Computed values

Q: What does r²SCAN give for monoclinic Nb6C5?
A: The formation energy from the elements is -0.70 eV per atom.

Task: estimate the r²SCAN+rVV10 result for the (0001) surface plane of HgAsP in No. 160.
Answer: surface energy σ 0.22 J m⁻²

Q: What does GGA-PBEsol give for RbNi6In3Sb2 in No. 164?
A: The modulus of rigidity is 21 GPa and the Young's modulus (Y) is 53 GPa.

Task: estimate the r²SCAN result for GeAs2O5 in No. 4.
Answer: average volume per atom 16.8 Å3/atom